Computed values

1. Cd3ZnSe4 in P-43m: DFT-PBEsol formation enthalpy -0.55 eV atom⁻¹
2. NiPO3 in C2/m: DFT (LDA) (remark: not the ground state; doubtful: it includes the strain energy of another functional's geometry) formation enthalpy -1.48 eV atom⁻¹
3. Ta3HfNbC5 in Cm, no. 8: DFT-PBEsol formation enthalpy -0.23 eV atom⁻¹
4. HfVPt5NiSi8 in Pm, no. 6: revTPSS (remark: doubtful: it includes the strain energy of another functional's geometry) formation enthalpy -0.57 eV atom⁻¹
5. Ga3P2As in P3m1: DFT (LDA) formation enthalpy -0.38 eV atom⁻¹
6. AuAg9In2 in Cmmm, no. 65: DFT-PBE (remark: doubtful: it includes the strain energy of another functional's geometry) formation enthalpy -0.04 eV atom⁻¹
7. LaPtNiSi2 in I4mm, no. 107: PET-OMat-S (machine-learned potential) formation enthalpy -0.88 eV atom⁻¹
8. TaNbAsP in Imm2, no. 44: DFT-PBEsol (remark: doubtful: it includes the strain energy of another functional's geometry) formation enthalpy -0.84 eV atom⁻¹